{"compound": "TlCuPu2Se4", "space_group": "Cmcm", "method": "r2SCAN+rVV10", "EFG Vzz (Tl) [×10²¹ V/m²]": 6.20, "Tl-site field-gradient asymmetry parameter": 0.20, "EFG Vzz (Cu) [×10²¹ V/m²]": 1.89, "Cu-site field-gradient asymmetry parameter": 0.88, "magnitude of e²qQ/h at the Cu site [MHz]": 10.0, "highest NQR transition frequency for Cu [MHz]": 5.63}
{"compound": "Ti2FePdBi2", "space_group": "I-42d", "method": "r²SCAN", "EFG Vzz (Bi) [×10²¹ V/m²]": -9.24, "Bi-site field-gradient asymmetry parameter": 0.90, "magnitude of e²qQ/h at the Bi site [MHz]": 94.3, "highest NQR transition frequency for Bi [MHz]": 14.6}
{"compound": "LaPtGe", "space_group": "I41md", "method": "r²SCAN", "EFG Vzz (La) [×10²¹ V/m²]": 3.40, "La-site field-gradient asymmetry parameter": 0.95, "magnitude of e²qQ/h at the La site [MHz]": 17.0, "highest NQR transition frequency for La [MHz]": 3.28, "EFG Vzz (Ge) [×10²¹ V/m²]": 2.80, "Ge-site field-gradient asymmetry parameter": 0.15}
{"compound": "ScTe", "space_group": "P-6m2", "method": "r2SCAN+rVV10", "EFG Vzz (Sc) [×10²¹ V/m²]": -1.04, "Sc-site field-gradient asymmetry parameter": 0.00, "magnitude of e²qQ/h at the Sc site [MHz]": 5.56, "highest NQR transition frequency for Sc [MHz]": 1.19, "EFG Vzz (Te) [×10²¹ V/m²]": 3.41, "Te-site field-gradient asymmetry parameter": 0.00}